Calculated properties

crystal; system; theory; remark; result
bilayer α-In₂Se₃-type In₂S₃ with both fourfold sides at the interface, sliding from AcBbA BcCaB to AcBbA CaAbC stacking; under a vertical pressure of 1 GPa, sites lettered from the bottom, anions in capitals; r²SCAN+rVV10; "not checked against measurements; a layer's own planes slip at some shifts, so it may keep its form only by symmetry; a change to the β form may be easier than sliding"; "sliding barrier ΔE 31.06 meV per unit cell; interlayer slip barrier per unit interface area 2.398 meV Å⁻²"
a parallel bilayer of CdCl2 on SnSe2 sliding from AbC AbC to AbC BcA stacking; sites lettered from the bottom, anions in capitals, strained to a common lattice; r²SCAN+rVV10; not checked against measurements; "barrier to interlayer sliding from the AbC AbC stacking order 13.38 meV per unit cell; energy barrier per unit area for interlayer sliding away from AbC AbC stacking 1.062 meV Å⁻²; sliding barrier starting from the AbC BcA stacking configuration 12.93 meV per unit cell; peak shear stress τ_max, sliding from the AbC AbC stacking 240 MPa"